Simulation summary

PBEsol on HSE06 geometries run on diamond cubic Si (#227), Y_i defect, charge +2, spin 1/2, about C3v symmetry, nucleus: Si with 4 Si at 2.35 Å, 5.99 Å from the atom with the most spin, mean of 3 alike finished: net unpaired spin inside the atomic Voronoi polyhedron = 0.008 electrons